DFT results

r²SCAN predicts that Mo16AgAu (C2/m) (on the lattice of Ta16AgAu) (remark: doubtful: a control may not isolate what it is meant to, or may not be quite as described) has a density of states within about 0.4 eV of the Fermi level of 0.881 states/eV per atom.